First-principles data

WC predicts that the neutral Sr vacancy (V_Sr) in tetragonal Sr2Co2O5 [P4/mmm] (36 atoms per supercell) has a net spin moment of the cell of 23.13 μB and a largest spin moment on one atom of 2.350 μB.
PW91 predicts that the (11-20) trigonal In2GaPAs2 surface [P3m1] (8.3 Å thick film) has an ionization potential of 5.1 eV.
HSE06@PBE gives a nanosheet of α-MgCl2 (N = 4 layers) an ionization potential of 9.0 eV.
rVV10 predicts that a nanosheet of orthorhombic MnCrAl2O4Cl4 [Fmm2] (N = 2 layers) has a mean distance to the nearest neighbour of 2.049 Å, a height between the outermost atoms of 12.93 Å and a mean spacing of the layers of 7.797 Å.
GGA-PBEsol predicts that F substituting for O (site 3 of 3) in Mg4ZnO5 [R-3m] (6.67% F) has a theoretical widest gap near the Fermi level of 2.723 eV and a theoretical gap between filled and empty levels of 0.000 eV.
GGA-PBE predicts that a nanosheet of ordered In0.5Ga0.5Te (remark: doubtful: it includes the strain energy of another functional's geometry) has an energy of mixing from GaTe and InTe as such sheets of 8.241 meV/atom.
GGA-PBEsol gives calcite CaCO3 [R-3c] a static dielectric constant of 9. Experiment gives it a static permittivity of 8 (calcite, typical rounded value, at MHz to GHz).
GGA-PBEsol predicts that the (10-10) surface of RbFeCl3 [P63/mmc] (12.2 Å film) has a theoretical band gap of 0.0 eV.
GGA-PBEsol gives the (10-10) rhombohedral Cd3In surface [R-3m] (3.9 Å thick film) a density of states within about 0.2 eV of the Fermi level of 0.450 states/eV per atom.
GGA-PBEsol gives an O substitutional on N (O_N) (next to 3 Al and 1 In) in trigonal ordered In0.5Al0.5N [P3m1] (1 out of 18) a lattice constant a of 3.309 Å, a lattice constant c of 5.484 Å, a mean distance from the doped site to its 4 nearest neighbours of 2.109 Å and a change in volume per atom of 0.748 %.
GGA-PBE gives the neutral Ge vacancy (V_Ge) in trigonal ZnGeNAs [P3m1] (36 atoms per supercell) a mean outward shift of the defect site's first shell of neighbours of 0.259 Å and a largest shift of a host atom of 0.370 Å.
revPBE gives Sc2SiGeO7 [Cm] (remark: doubtful: it includes the strain energy of another functional's geometry) an energy of mixing from Sc2Si2O7 and Sc2Ge2O7 in the C2/m structure of 6.890 meV/atom.